DFT results

GdAuIn (P-62m), (10-10) facet, outermost layer Gd, subsurface Au; r2SCAN; work function Φ: 3.4 eV
GdAl2 (Fd-3m), (100) facet, outermost layer Gd, subsurface 2 Al and, on the other side, outermost layer 2 Al, subsurface Gd; r2SCAN; average surface energy: 1.48 J m⁻²; mean tensile surface stress averaged over in-plane directions: 1.3 N/m
CsTaB2O6 (Pmn2_1), Be_B defect; r2SCAN with HSE06 band edges (remark: further charges may be stable); ZPL energy for electron capture by the 0 charge state: 3.52 eV; reorganisation energy λ for electron capture by a centre of charge 0: 1.59 eV; mean energy of the phonons coupled to electron capture by a center of charge 0: 65 meV; classical electron capture barrier ΔEb (initial charge 0): 0.59 eV; emission peak energy for radiative electron capture in charge state 0: 1.93 eV; spectral width of the emission at T = 300 K (e⁻ capture, initial q = 0): 0.82 eV
LaSiP3 (P21/c); r2SCAN; formation energy from the elements: -0.9 eV per atom
MnCu4In (P6_3mc); r2SCAN; magnetization: 0.60 T; degree of spin polarisation at the Fermi energy: 34 %
trirutile Li2GeF6, Sb_Ge defect; r2SCAN with HSE06 band edges; emission linewidth at 300 K for hole capture by the 0 charge state: 0.94 eV
Sr2GaTaO6 (I4/m), V_O defect, site 4e at 0 0 0.25; r2SCAN with HSE06 band edges (remark: further charges may be stable); number of singly occupied orbitals in the +2 charge state: 0.00; number of singly occupied orbitals in the 0 charge state: 0.00; number of singly occupied orbitals in the -1 charge state: 1; number of singly occupied orbitals in the -2 charge state: 2
CaNi5Ge3 (P4/mbm), (101) surface, ending in 2 Ni over 2 Ni and NiGe2; r2SCAN; work function Φ: 4.1 eV
Pd3S (Cmcm), (110) facet, outermost layer Pd, subsurface S, Pd and 2 Pd; r2SCAN; work function Φ: 4.8 eV
ZrFe6Ge6 (P6/mmm), (10-11) facet, outermost layer 2 Ge, subsurface 3 Fe; r2SCAN; surface energy per unit area: 1.4 J m⁻²
MoSe1.25S0.75 (P63/mmc), random alloy; HSE06; calculated Eg: 1.4 eV
BaSrAg3 (Cmcm), (021) facet, outermost layer Ag (out of BaAg), subsurface Ba (out of BaAg) and Ag; r2SCAN; surface energy per unit area: 0.7 J m⁻²
Y4Ni6Al23 (C2/m), (001) facet, outermost layer Al, subsurface Al and Al; r2SCAN; outward relaxation of surface Al atoms relative to the slab center: 0.18 Å
MnPS3 (C2/m), (001) facet, outermost layer 3 S, subsurface P; r2SCAN+rVV10; work of cleavage: 17.6 meV Å⁻²; mean of the two principal surface stresses (tension positive): 0.0 N/m
Cr3GeC (Cmcm), (010) facet, outermost layer Ge, subsurface 2 Cr; r2SCAN; work function Φ: 4.7 eV
Ta4N5 (I4/m), (101) facet, outermost layer N, subsurface Ta; r2SCAN; mean of the two principal surface stresses (tension positive): -0.4 N/m